Calculated properties

[r²SCAN] LaCd₂Zn₂ [I4/mmm]: magnetic moment per atom = 0.00 μB per atom